DFT results

| Compound | Symmetry | System | Theory | Result |
|---|---|---|---|---|
| RuCuGa2 | P4/mmm | - | PBEsol | ρ_0 × λ (∥ c) 12.07 10⁻¹⁶ Ω m² |
| ZnLaRu2Ge2 | P4mm | cell parameters taken from MgLaRu2Ge2 | r²SCAN | ρ_0 × λ (∥ c) 32.63 10⁻¹⁶ Ω m² |
| CaRu2GeAs | I4mm | cell parameters taken from SrRu2GeAs | PBEsol | ρ_0 × λ (∥ c) 12.82 10⁻¹⁶ Ω m² |
| Hf2ZrC3 | I4/mmm | - | r²SCAN | ρ_0 × λ (∥ c) 29.15 10⁻¹⁶ Ω m² |
| SrAg2GaSn | I4mm | cell parameters taken from SrAg2GaGe | r²SCAN | ρ_0 × λ (∥ c) 10.71 10⁻¹⁶ Ω m² |
| ScSb2 | I4/mcm | - | r²SCAN | ρ_0 × λ (∥ c) 9.639 10⁻¹⁶ Ω m² |
| Pd2InSn | P4/mmm | - | N12 | ρ_0 × λ (∥ c) 12.70 10⁻¹⁶ Ω m² |
| bcc V | - | +0.75% [111] uniaxial strain | BLYP | ρ_0 × λ (∥ c) 3.489 10⁻¹⁶ Ω m²; total energy per atom referenced to zero strain 0.034 meV/atom; longitudinal stress in uniaxial tension (+) or compression (−) 0.222 GPa |
| ScPd2In2 | P-3m1 | - | r²SCAN | ρ_0 × λ (∥ c) 11.11 10⁻¹⁶ Ω m² |
| CoCuIn3 | P3m1 | - | r²SCAN | ρ_0 × λ (∥ c) 26.12 10⁻¹⁶ Ω m² |
| AlB2-type ScB2 | P6/mmm | - | r2SCAN+D3(BJ)-ATM | ρ_0 × λ (∥ c) 12.13 10⁻¹⁶ Ω m² |
| Pd2AuAgSn | P3m1 | cell parameters taken from Pd2AuInSn | PBEsol | ρ_0 × λ (∥ c) 14.10 10⁻¹⁶ Ω m² |
| AgCuAl2 | R3m | - | r²SCAN | ρ_0 × λ (∥ c) 11.36 10⁻¹⁶ Ω m² |
| MgHf2Pd3 | P4/mmm | - | PBEsol | ρ_0 × λ (∥ c) 17.23 10⁻¹⁶ Ω m² |
| PdCuSi2 | P4/mmm | - | PBEsol | ρ_0 × λ (∥ c) 6.752 10⁻¹⁶ Ω m² |
| MgAu2AgAl2 | P-3m1 | - | r²SCAN | ρ_0 × λ (∥ c) 12.46 10⁻¹⁶ Ω m² |